DFT results

## RbLiHfF6 (#163)
r²SCAN results
bulk/shear modulus ratio: 2.23
longitudinal wave velocity: 3.23 km/s
shear-wave speed cs: 1.71 km/s
Debye-averaged speed of sound: 1.91 km/s
θ_Debye: 221 K
glass limit of κ_lat: 0.56 W/m-K

## ScCoGe (#62)
r²SCAN results
remark: metallic, and in good metals electrons carry most of the heat
bulk/shear modulus ratio: 1.51
longitudinal wave velocity: 5.88 km/s
shear-wave speed cs: 3.49 km/s
Debye-averaged speed of sound: 3.86 km/s
θ_Debye: 462 K
glass limit of κ_lat: 1.2 W/m-K